tetragonal Fr3Hg2F7 (space group I4/mmm) by r2SCAN meta-GGA -> average atomic basin volume of francium from Bader analysis 38.5 Å3, average atomic basin volume of mercury from Bader analysis 17.5 Å3, average atomic basin volume of fluorine from Bader analysis 15.5 Å3
monoclinic Ca4Mg2Zn3 (space group C2/m) by r2SCAN meta-GGA -> average atomic basin volume of calcium from Bader analysis 18.7 Å3, average atomic basin volume of magnesium from Bader analysis 24.5 Å3, average atomic basin volume of zinc from Bader analysis 40.0 Å3
KPO3 (space group Pnma) by r2SCAN meta-GGA -> average atomic basin volume of potassium from Bader analysis 20.8 Å3, average atomic basin volume of phosphorus from Bader analysis 2.9 Å3, average atomic basin volume of oxygen from Bader analysis 18.1 Å3
Rb2Mg(SeO4)2·6H2O (space group P21/c) by r2SCAN meta-GGA -> average atomic basin volume of rubidium from Bader analysis 27.6 Å3, average atomic basin volume of magnesium from Bader analysis 4.6 Å3, average atomic basin volume of hydrogen from Bader analysis 1.7 Å3, average atomic basin volume of selenium from Bader analysis 8.7 Å3, average atomic basin volume of oxygen from Bader analysis 18.4 Å3
monoclinic Ce(AsO4)Cl (space group C2/m) by r2SCAN meta-GGA -> average atomic basin volume of cerium from Bader analysis 15.6 Å3, average atomic basin volume of arsenic from Bader analysis 7.8 Å3, average atomic basin volume of oxygen from Bader analysis 15.4 Å3, average atomic basin volume of chlorine from Bader analysis 28.7 Å3
orthorhombic YMgZn5 (space group Pnma) by r2SCAN meta-GGA -> average atomic basin volume of yttrium from Bader analysis 16.8 Å3, average atomic basin volume of magnesium from Bader analysis 6.4 Å3, average atomic basin volume of zinc from Bader analysis 19.1 Å3
tetragonal Ti2MnPt3 (space group P4/mmm) by r2SCAN meta-GGA -> average atomic basin volume of titanium from Bader analysis 9.7 Å3, average atomic basin volume of manganese from Bader analysis 10.6 Å3, average atomic basin volume of platinum from Bader analysis 20.3 Å3
tetragonal ZrMn2Al5 (space group I4/mmm) by r2SCAN meta-GGA -> average atomic basin volume of zirconium from Bader analysis 16.4 Å3, average atomic basin volume of manganese from Bader analysis 16.6 Å3, average atomic basin volume of aluminum from Bader analysis 14.6 Å3